According to DFT-r2SCAN, CsScP$_{2}$S$_{7}$ (space group C2) (temperature: 300, carriers: electrons, doping: 19) has an effective polar optical phonon energy of 13 meV and a P-wave modulus M as provided to AMSET of 25 GPa. According to DFT-r2SCAN, AuO (space group C2/m) has a cell volume per atom of 16.0 Å³/atom. According to DFT-r2SCAN, Ac4AsTe3 (space group Cmmm) has a bulk modulus B of 55 GPa. At the r2SCAN+U level, weberite-type Ag2NiCrF7 (space group Imma) (remark: the magnetic order is undecided) shows a maximum local magnetic moment of 2.41 μ_B, a spontaneous magnetization of 0.00 T and an energy gain of the FM state over the most stable alternative spin configuration of -3 meV per magnetic atom. At the r2SCAN with the RPA's correction level, a neutral silicon-site vacancy (V$_\text{Si}$) in B27 TiSi shows a RPA-corrected vacancy formation energy of the most electronegative element of 2.59 eV. According to r2SCAN+U, Sr$_{16}$AgCo$_{7}$Te$_{8}$O$_{48}$ (space group P$\bar{1}$) has an E$_{form}$ of -2.20 eV/atom. According to DFT-r2SCAN, Ba$_{3}$IrO$_{5}$ (space group Immm) has a maximum local magnetic moment of 0.31 μ_B, a spontaneous magnetization of 0.00 T and an energy gain of the FM state over the most stable alternative spin configuration of -26 meV per magnetic atom. At the HSE06+D3 level, ScInTe$_{3}$ (space group R3m) shows a cell volume per atom of 31.0 Å³/atom. According to HSEsol, Ba$_{7}$SrAs$_{16}$S$_{32}$ (space group P1) has an E$_{form}$ of -0.80 eV/atom. According to DFT-r2SCAN, NdMn2Si2 (space group I4/mmm) has an E$_{form}$ of -0.62 eV/atom. According to DFT-HSE06, InAlO$_{3}$ (space group C2/m) has a calculated direct gap E$_{g}$^dir of 4.45 eV. According to DFT-r2SCAN, Ti$_{36}$In$_{18}$ON$_{17}$ (space group P$\bar{3}$m1) (spin polarisation off) has a calculated VBM–CBM gap of 0.00 eV. According to DFT-r2SCAN, Er2(SeO3)3 (space group P-1) (remark: 4f levels left out) has a calculated VBM–CBM gap of 4.49 eV. At the r2SCAN+rVV10 level, Pr$_{2}$MnN$_{3}$ (space group Immm) shows a ρ of 7.17 g/cm³, an energy relative to competing phases of -39 meV/atom and a density of states at the Fermi level of 0.03 per eV per atom. According to DFT-HSE06, SmBi3O4Cl4 (space group P4mm) has a cell volume per atom of 18.9 Å³/atom. According to DFT-r2SCAN, the (110) surface plane of ordered Hf$_{0.5}$Ti$_{0.5}$Ru (space group P4/mmm) has a surface energy σ of 2.60 J/m^2.